When C replacing Si at the C-core 90-degree Shockley partial dislocation in the basal plane of SiC (P6_3mc) (4H polytype, Burgers vector 1/3⟨1-100⟩, line along ⟨11-20⟩, glide plane (0001), core structure: glide set, with the double-period reconstruction, one defect per 12.3 Å of line) is calculated with r2SCAN (remark: this method missed its lab check in Si), the segregation energy to the dislocation with E_F at VBM + 0.48 eV, sign chosen so that positive means attraction is 1.01 eV and the segregation energy to the dislocation with E_F at VBM + 2.4 eV, sign chosen so that positive means attraction is 1.01 eV.